Relaxed structures from a DFT study of interstitial H at the Sb core of the 30° Shockley partial in GaSb (F-43m)

They can include metastable forms and reference structures, such as a clean host or a free molecule. Learned potentials proposed many of the starting structures, and made any amorphous part.

The defect in the dipole's cell (Ga288HSb288, charge +1), relaxed in r2SCAN:
577
Lattice="23.1983 -21.2788 1.0439 21.9976 21.2788 -0.9209 0 0 17.3492" pbc="T T T"
Sb 13.518 10.18 -0.388
Ga 16.042 11.053 -0.251
Ga 31.08 11.088 -0.318
Sb 18.6 6.635 -0.2
Sb 26.131 6.63 -0.167
Ga 21.11 7.51 -0.166
Ga 28.627 7.515 -0.224
Sb 21.085 10.169 -0.181
Sb 28.596 10.17 -0.232
Ga 23.592 11.05 -0.177
Sb 16.069 13.718 -0.219
Ga 26.102 14.598 -0.175
Sb 23.709 3.088 -0.079
Ga 18.662 3.977 -0.127
Ga 26.203 3.975 -0.106
Sb 23.6 13.71 -0.139
Ga 18.59 14.594 -0.148
Sb 18.658 17.254 -0.054
Sb 26.145 17.257 -0.09
Ga 16.352 0.44 0.044
Ga 21.178 18.152 -0.029
Sb 13.882 -0.473 0.117
Ga 23.832 0.433 0.053
Ga 14.01 -3.123 0.289
Ga 29.069 -3.097 0.267
Sb 31.695 -7.505 0.436
Sb 34.228 -3.88 0.435
Ga 11.574 -6.688 0.469
Ga 34.212 -6.567 0.537
Sb 11.546 -4.048 0.453
Sb 9.075 -7.554 0.632
Ga 6.648 -3.127 0.758
H 9.973 -0.608 0.751
Ga 36.772 -3.041 0.931
Sb 6.792 -0.454 0.932
Ga 4.325 0.464 1.022
Sb 44.576 -0.46 1.199
Ga 42.106 0.448 1.264
Sb 4.587 3.116 1.306
Sb 36.934 -0.396 1.419
Ga 7.142 3.982 1.374
Sb 7.191 6.646 1.484
Ga 37.32 4.054 1.628
Sb 37.359 6.693 1.665
Ga 9.726 7.496 1.689
Sb 12.346 3.05 1.837
Sb 34.834 3.218 1.83
Ga 32.364 7.575 1.799
Sb 32.341 10.215 1.822
Ga 12.258 11.095 1.754
Ga 14.856 3.972 1.949
Sb 14.807 6.634 1.863
Sb 29.889 6.641 1.935
Sb 17.31 10.176 1.932
Ga 27.339 11.039 1.947
Ga 29.951 3.984 2.006
Sb 22.37 6.625 2.011
Ga 17.325 7.514 1.954
Ga 24.872 7.504 2.002
Sb 24.84 10.16 1.989
Ga 19.824 11.053 1.985
Sb 19.842 13.714 2.024
Sb 27.327 13.69 1.982
Ga 22.354 14.599 2.039
Sb 32.522 -0.438 2.13
Sb 19.936 3.091 2.064
Sb 27.465 3.091 2.065
Ga 22.439 3.968 2.076
Sb 22.412 17.259 2.132
Ga 24.922 18.159 2.103
Sb 25.134 -0.453 2.211
Ga 20.07 0.438 2.227
Ga 27.626 0.436 2.169
Sb 17.574 -0.447 2.257
Ga 12.7 0.446 2.295
Sb 20.264 -18.166 2.389
Ga 22.768 -17.266 2.353
Sb 22.84 -14.61 2.438
Ga 25.351 -13.724 2.449
Ga 22.835 -6.642 2.442
Sb 22.773 -3.986 2.369
Ga 17.739 -3.099 2.385
Ga 25.276 -3.107 2.375
Sb 10.31 -0.655 2.43
Ga 17.853 -13.707 2.5
Sb 17.858 -11.056 2.522
Sb 25.376 -11.066 2.479
Ga 20.357 -10.176 2.477
Ga 27.892 -10.19 2.525
Sb 20.333 -7.522 2.456
Sb 27.883 -7.529 2.496
Ga 15.306 -6.65 2.526
Sb 15.254 -3.997 2.464
Sb 30.356 -3.981 2.478
Ga 32.864 -3.055 2.532
Ga 12.84 -10.18 2.641
Sb 12.811 -7.529 2.648
Ga 30.398 -6.642 2.578
Sb 32.946 -11.101 2.687
Sb 35.477 -7.503 2.741
Ga 10.326 -3.279 2.686
Ga 34.809 0.706 2.668
Ga 7.822 -6.715 2.829
Sb 7.828 -4.077 2.901
Ga 38.008 -6.657 2.982
Sb 38.064 -3.994 3.075
Ga 40.611 -3.13 3.166
Sb 3.094 -0.45 3.195
Ga 8.02 0.477 3.154
Ga 0.608 0.453 3.276
Sb 40.88 -0.475 3.413
Ga 38.414 0.391 3.522
Sb 8.409 3.092 3.567
Sb 38.542 3.081 3.74
Ga 36.111 7.575 3.842
Ga 10.99 3.883 3.936
Sb 10.991 6.575 3.899
Ga 33.63 4.175 3.988
Sb 33.592 6.783 3.98
Ga 13.511 7.498 4.006
Sb 13.515 10.178 3.951
Ga 31.094 11.057 4.021
Sb 18.595 6.629 4.139
Ga 28.634 7.519 4.111
Sb 28.597 10.17 4.106
Ga 16.037 11.058 4.089
Sb 16.059 13.726 4.122
Sb 16.147 3.086 4.159
Sb 31.212 3.094 4.158
Ga 18.66 3.971 4.214
Ga 26.204 3.97 4.229
Sb 26.139 6.626 4.167
Ga 21.106 7.507 4.172
Sb 21.084 10.166 4.156
Ga 23.59 11.048 4.161
Sb 23.6 13.708 4.199
Ga 18.583 14.596 4.195
Ga 26.103 14.594 4.169
Ga 31.282 0.411 4.309
Sb 23.711 3.087 4.254
Sb 18.643 17.257 4.296
Sb 26.148 17.255 4.252
Ga 21.163 18.154 4.312
Sb 28.812 -0.455 4.389
Sb 21.38 -0.449 4.383
Ga 16.309 0.44 4.427
Ga 23.87 0.433 4.367
Sb 24.008 -18.161 4.514
Ga 26.533 -17.266 4.525
Ga 21.506 -3.103 4.524
Sb 13.815 -0.47 4.548
Ga 19.023 -17.272 4.573
Sb 26.605 -14.607 4.619
Ga 21.59 -13.725 4.613
Sb 21.608 -11.067 4.642
Ga 24.114 -10.184 4.643
Sb 24.096 -7.527 4.62
Ga 26.607 -6.652 4.649
Ga 19.074 -6.643 4.621
Sb 19.013 -3.988 4.55
Sb 26.549 -3.995 4.566
Ga 14.008 -3.123 4.641
Ga 29.056 -3.101 4.609
Sb 19.09 -14.614 4.65
Ga 29.13 -13.729 4.686
Sb 29.162 -11.063 4.709
Ga 16.605 -10.178 4.698
Sb 16.579 -7.528 4.68
Sb 14.112 -11.066 4.778
Ga 31.688 -10.182 4.829
Sb 31.7 -7.504 4.772
Sb 34.246 -3.882 4.769
Ga 11.561 -6.675 4.852
Ga 34.22 -6.569 4.871
Sb 11.536 -4.021 4.891
Sb 9.075 -7.575 4.979
Ga 6.657 -3.143 5.116
Ga 36.813 -3.084 5.247
Ga 34.891 0.702 5.181
Sb 6.835 -0.475 5.309
Ga 4.362 0.459 5.375
Sb 44.527 -0.456 5.548
Ga 42.042 0.448 5.637
Sb 4.588 3.116 5.647
Sb 37.172 -0.466 5.703
Ga 7.131 3.996 5.727
Sb 7.188 6.655 5.824
Ga 37.344 4.061 5.915
Sb 37.368 6.697 5.985
Ga 9.725 7.499 6.031
Sb 34.874 3.199 6.079
Ga 12.256 11.097 6.092
Sb 12.315 3.019 6.193
Sb 14.795 6.614 6.205
Ga 32.356 7.576 6.185
Sb 32.342 10.211 6.186
Ga 14.841 3.945 6.293
Ga 29.942 3.985 6.306
Sb 22.375 6.626 6.346
Sb 29.882 6.641 6.275
Ga 17.315 7.502 6.292
Ga 24.876 7.504 6.335
Sb 17.304 10.166 6.266
Sb 24.84 10.159 6.326
Ga 19.821 11.043 6.321
Ga 27.339 11.036 6.287
Sb 27.327 13.687 6.326
Sb 32.743 -0.38 6.414
Sb 19.947 3.091 6.399
Sb 27.458 3.089 6.405
Ga 22.447 3.971 6.412
Sb 19.841 13.704 6.358
Ga 22.35 14.593 6.375
Ga 24.912 18.156 6.44
Ga 20.129 0.44 6.537
Ga 27.579 0.434 6.546
Sb 22.406 17.252 6.463
Sb 17.652 -0.457 6.558
Sb 25.101 -0.457 6.567
Sb 20.252 -18.165 6.731
Ga 22.761 -17.266 6.693
Sb 22.771 -3.989 6.706
Ga 17.76 -3.111 6.716
Ga 25.272 -3.11 6.713
Sb 22.835 -14.609 6.777
Ga 17.86 -13.705 6.829
Ga 25.348 -13.72 6.787
Sb 25.377 -11.061 6.816
Ga 20.358 -10.177 6.813
Sb 20.332 -7.523 6.793
Sb 27.892 -7.519 6.834
Ga 22.834 -6.644 6.78
Sb 15.279 -4.013 6.795
Sb 30.378 -3.958 6.81
Ga 12.555 0.408 6.758
Sb 17.86 -11.056 6.857
Ga 27.895 -10.182 6.867
Ga 15.326 -6.666 6.857
Ga 30.411 -6.625 6.912
Ga 32.893 -3.017 6.854
Sb 32.944 -11.099 7.026
Ga 12.857 -10.235 6.965
Sb 12.848 -7.6 6.96
Sb 35.471 -7.502 7.082
Ga 10.308 -3.25 7.145
Ga 7.822 -6.72 7.172
Ga 38 -6.653 7.332
Sb 7.818 -4.081 7.268
Sb 38.043 -3.988 7.441
Ga 40.584 -3.115 7.513
Sb 3.072 -0.452 7.51
Ga 0.606 0.459 7.584
Ga 7.943 0.47 7.553
Sb 10.298 -0.671 7.803
Sb 40.761 -0.45 7.795
Ga 38.273 0.485 7.95
Sb 8.391 3.087 7.91
Sb 38.508 3.145 8.089
Sb 10.985 6.577 8.24
Ga 36.119 7.545 8.18
Ga 10.978 3.889 8.284
Ga 33.643 4.007 8.302
Sb 33.628 6.662 8.307
Ga 13.507 7.497 8.345
Sb 13.514 10.176 8.287
Sb 28.594 10.159 8.445
Ga 16.038 11.049 8.424
Ga 31.078 11.071 8.362
Sb 16.168 3.083 8.494
Sb 31.176 3.119 8.486
Ga 18.671 3.979 8.546
Sb 18.603 6.635 8.475
Sb 26.131 6.627 8.507
Ga 21.112 7.51 8.508
Ga 28.626 7.507 8.452
Sb 21.084 10.168 8.494
Ga 23.59 11.047 8.499
Sb 16.065 13.715 8.455
Sb 23.592 13.706 8.538
Ga 18.586 14.592 8.526
Ga 26.093 14.592 8.508
Ga 31.404 0.475 8.557
Sb 23.712 3.086 8.594
Ga 26.205 3.973 8.568
Sb 26.123 17.248 8.594
Sb 18.649 17.252 8.619
Ga 21.167 18.152 8.643
Sb 21.366 -0.452 8.733
Sb 28.91 -0.446 8.689
Ga 16.453 0.443 8.726
Ga 23.848 0.432 8.719
Sb 14.008 -0.487 8.817
Sb 24.007 -18.158 8.85
Ga 19.016 -17.267 8.916
Ga 26.53 -17.261 8.864
Sb 19.017 -3.994 8.891
Sb 26.556 -3.986 8.902
Ga 21.507 -3.106 8.863
Ga 29.068 -3.097 8.941
Sb 19.082 -14.608 8.991
Sb 26.603 -14.604 8.955
Ga 21.585 -13.723 8.952
Ga 29.131 -13.734 9.033
Sb 21.607 -11.064 8.981
Sb 29.161 -11.067 9.05
Ga 16.603 -10.192 9.037
Ga 24.114 -10.181 8.981
Sb 16.581 -7.54 9.021
Sb 24.1 -7.522 8.957
Ga 19.074 -6.649 8.961
Ga 26.612 -6.645 8.986
Ga 14.036 -3.15 8.972
Sb 14.112 -11.092 9.123
Sb 31.694 -7.503 9.111
Sb 34.228 -3.878 9.11
Ga 31.685 -10.181 9.168
Ga 11.613 -6.825 9.168
Ga 34.211 -6.565 9.211
Sb 11.624 -4.214 9.184
Sb 9.079 -7.577 9.317
Ga 6.614 -3.122 9.457
Ga 36.772 -3.038 9.605
Sb 6.654 -0.45 9.656
Ga 4.215 0.478 9.735
Sb 44.558 -0.458 9.86
Ga 42.092 0.45 9.93
Sb 4.569 3.12 9.993
Sb 36.938 -0.394 10.092
Ga 7.134 3.973 10.085
Sb 7.185 6.639 10.171
Ga 37.32 4.055 10.304
Sb 37.359 6.693 10.343
Ga 9.72 7.496 10.374
Ga 12.255 11.095 10.429
Sb 12.361 3.035 10.511
Sb 34.834 3.218 10.506
Sb 14.81 6.63 10.537
Ga 32.363 7.564 10.474
Sb 32.345 10.201 10.499
Ga 14.867 3.968 10.624
Sb 29.888 6.635 10.611
Ga 17.326 7.514 10.628
Sb 17.308 10.174 10.606
Ga 27.342 11.043 10.621
Sb 19.948 3.093 10.737
Sb 27.463 3.089 10.741
Ga 22.447 3.973 10.749
Ga 29.949 3.979 10.682
Sb 22.376 6.628 10.685
Ga 24.876 7.507 10.676
Sb 24.843 10.162 10.664
Ga 19.822 11.051 10.659
Sb 19.835 13.711 10.699
Sb 27.335 13.694 10.657
Ga 22.344 14.595 10.715
Sb 10.361 -0.685 10.779
Sb 32.522 -0.437 10.807
Ga 27.624 0.434 10.845
Sb 22.392 17.254 10.807
Ga 24.895 18.154 10.781
Sb 17.661 -0.455 10.923
Sb 25.132 -0.453 10.889
Ga 12.746 0.425 10.948
Ga 20.131 0.442 10.896
Ga 22.761 -17.263 11.028
Sb 22.774 -3.985 11.046
Sb 20.257 -18.164 11.063
Sb 22.835 -14.607 11.114
Ga 25.347 -13.722 11.125
Sb 20.334 -7.522 11.133
Ga 22.835 -6.642 11.118
Sb 15.29 -4.017 11.139
Ga 17.767 -3.11 11.056
Ga 25.277 -3.107 11.051
Ga 17.853 -13.709 11.175
Sb 17.858 -11.058 11.2
Sb 25.373 -11.063 11.155
Ga 20.357 -10.177 11.153
Ga 27.89 -10.188 11.206
Sb 27.881 -7.527 11.174
Ga 15.329 -6.67 11.197
Sb 30.354 -3.98 11.154
Ga 32.863 -3.055 11.207
Ga 12.865 -10.253 11.318
Sb 12.862 -7.624 11.328
Ga 30.396 -6.64 11.254
Ga 10.36 -3.287 11.318
Ga 34.81 0.706 11.344
Sb 32.942 -11.101 11.364
Sb 35.475 -7.503 11.415
Ga 7.83 -6.698 11.505
Sb 7.844 -4.056 11.577
Ga 38.006 -6.657 11.656
Sb 38.062 -3.994 11.75
Ga 40.608 -3.129 11.841
Ga 8.08 0.41 11.778
Sb 3 -0.455 11.881
Ga 0.539 0.46 11.956
Sb 40.881 -0.474 12.089
Ga 38.414 0.392 12.199
Sb 8.446 3.041 12.236
Sb 38.539 3.083 12.418
Ga 36.115 7.566 12.531
Ga 11.014 3.874 12.615
Sb 10.997 6.567 12.57
Sb 13.516 10.179 12.624
Ga 33.63 4.173 12.666
Sb 33.593 6.78 12.658
Ga 13.513 7.5 12.678
Ga 31.094 11.059 12.692
Sb 16.165 3.089 12.831
Sb 31.211 3.093 12.835
Sb 18.602 6.635 12.812
Sb 26.14 6.627 12.843
Ga 21.111 7.511 12.846
Ga 28.634 7.518 12.785
Sb 21.086 10.169 12.83
Sb 28.599 10.169 12.779
Ga 16.037 11.059 12.763
Ga 23.591 11.051 12.835
Sb 16.058 13.727 12.797
Ga 26.1 14.598 12.838
Sb 23.712 3.088 12.931
Ga 18.669 3.978 12.884
Ga 26.204 3.97 12.905
Sb 23.599 13.709 12.871
Ga 18.58 14.596 12.871
Sb 26.145 17.255 12.917
Ga 31.28 0.41 12.986
Sb 18.639 17.256 12.973
Ga 21.157 18.154 12.991
Sb 28.809 -0.454 13.068
Sb 21.386 -0.447 13.076
Ga 16.382 0.441 13.056
Ga 23.874 0.435 13.051
Sb 23.995 -18.159 13.191
Ga 26.521 -17.259 13.208
Sb 19.018 -3.988 13.235
Sb 26.547 -3.993 13.244
Ga 21.51 -3.102 13.204
Sb 13.921 -0.465 13.163
Ga 19.02 -17.271 13.251
Sb 19.087 -14.613 13.328
Sb 26.599 -14.602 13.297
Ga 21.587 -13.724 13.291
Sb 21.605 -11.065 13.321
Ga 24.111 -10.183 13.32
Sb 24.094 -7.525 13.298
Ga 19.077 -6.642 13.302
Ga 26.604 -6.65 13.326
Ga 14.017 -3.125 13.288
Ga 29.054 -3.1 13.286
Ga 29.13 -13.737 13.374
Sb 29.162 -11.068 13.387
Ga 16.607 -10.179 13.379
Sb 16.583 -7.529 13.366
Sb 31.699 -7.504 13.447
Sb 34.246 -3.882 13.444
Sb 14.119 -11.079 13.479
Ga 31.686 -10.182 13.506
Ga 11.593 -6.728 13.481
Ga 34.219 -6.569 13.546
Sb 11.573 -4.096 13.502
Sb 9.087 -7.575 13.645
Ga 6.642 -3.11 13.776
Ga 36.813 -3.084 13.923
Sb 6.768 -0.447 13.947
Ga 34.894 0.7 13.858
Ga 4.306 0.462 14.019
Sb 44.509 -0.456 14.243
Ga 42.029 0.447 14.324
Sb 4.586 3.11 14.317
Sb 37.175 -0.467 14.38
Ga 7.154 3.944 14.4
Sb 7.197 6.62 14.496
Ga 37.344 4.061 14.598
Sb 37.368 6.697 14.675
Ga 9.727 7.49 14.701
Sb 10.213 -0.626 14.834
Sb 34.875 3.198 14.757
Ga 12.255 11.094 14.766
Sb 12.356 3.018 14.852
Sb 14.808 6.629 14.874
Ga 32.357 7.581 14.86
Sb 17.31 10.174 14.94
Sb 32.342 10.218 14.859
Ga 14.853 3.965 14.96
Ga 29.941 3.988 14.982
Sb 22.376 6.629 15.021
Sb 29.882 6.644 14.95
Ga 17.323 7.512 14.964
Ga 24.877 7.508 15.01
Sb 24.844 10.164 14.999
Ga 19.825 11.049 14.995
Ga 27.343 11.045 14.958
Sb 19.844 13.708 15.033
Sb 27.337 13.698 14.991
Ga 22.353 14.596 15.048
Sb 32.744 -0.381 15.089
Sb 19.945 3.094 15.076
Sb 27.458 3.091 15.081
Ga 22.445 3.972 15.088
Sb 22.413 17.255 15.137
Ga 24.92 18.157 15.108
Sb 17.629 -0.448 15.248
Ga 20.112 0.442 15.226
Ga 27.576 0.435 15.226
Sb 25.097 -0.455 15.252
Ga 12.567 0.38 15.292
Sb 20.248 -18.166 15.408
Ga 22.756 -17.265 15.371
Sb 22.768 -3.986 15.388
Ga 17.75 -3.103 15.392
Ga 25.27 -3.108 15.392
Sb 22.833 -14.608 15.454
Ga 17.859 -13.703 15.509
Ga 25.345 -13.719 15.465
Sb 17.859 -11.053 15.54
Sb 25.376 -11.059 15.492
Ga 20.357 -10.174 15.493
Ga 27.894 -10.181 15.541
Sb 20.33 -7.52 15.476
Sb 27.892 -7.517 15.508
Ga 15.317 -6.651 15.534
Ga 22.831 -6.642 15.46
Sb 15.266 -3.998 15.466
Sb 30.379 -3.958 15.485
Ga 32.893 -3.017 15.529
Sb 12.835 -7.57 15.649
Ga 30.411 -6.625 15.587
Sb 32.944 -11.106 15.698
Ga 12.852 -10.21 15.654
Ga 10.314 -3.11 15.653
Sb 35.471 -7.504 15.757
Ga 7.831 -6.691 15.83
Sb 7.852 -4.051 15.904
Ga 38 -6.654 16.008
Sb 38.044 -3.989 16.117
Ga 8.172 0.398 16.149
Ga 40.584 -3.117 16.192
Sb 3.083 -0.452 16.187
Ga 0.615 0.457 16.271
Sb 40.761 -0.453 16.483
Ga 38.273 0.482 16.631
Sb 8.43 3.047 16.584
Sb 38.511 3.141 16.767
Ga 10.992 3.887 16.929
Sb 10.997 6.576 16.908
Ga 36.113 7.564 16.863
Ga 33.644 4.012 16.978
Sb 33.627 6.668 16.983
Ga 13.514 7.502 17.014
Ga 31.406 0.477 17.232
Sb 16.155 3.089 17.166
Sb 31.178 3.121 17.161
Sb 21.343 -0.448 17.423
Sb 28.913 -0.445 17.364
Sb 24.013 -18.16 17.523
Ga 26.536 -17.263 17.532
Ga 21.496 -3.103 17.543
Ga 19.017 -17.268 17.594
Sb 26.607 -14.606 17.628
Ga 21.586 -13.723 17.63
Sb 24.101 -7.523 17.633
Ga 19.063 -6.641 17.641
Sb 19.001 -3.985 17.573
Sb 26.558 -3.985 17.577
Sb 19.084 -14.61 17.667
Ga 29.136 -13.739 17.693
Sb 21.609 -11.064 17.657
Sb 29.164 -11.071 17.718
Ga 16.596 -10.179 17.716
Ga 24.115 -10.181 17.657
Sb 16.567 -7.526 17.702
Ga 26.613 -6.645 17.66
Sb 14.101 -11.066 17.813
Ga 31.687 -10.185 17.839
